DFT results

Ca$_{2}$Pd$_{2}$TeSeO$_{12}$ (#5) / r2SCAN+D3(BJ)-ATM / calculated electronic band gap 2.1 eV
CaLaAlS$_{4}$ (#11) / HSE06 / calculated electronic band gap 2.5 eV
BaSrCuGe, (11-20) film, about 9 Å thick (on the ordered crystal's own axes), with Ca for the outermost Ba / SOGGA / calculated electronic band gap 0.0 eV
Cs$_{2}$PdSe$_{2}$ (#55) / vdW-DF3-opt1 / calculated electronic band gap 0.9 eV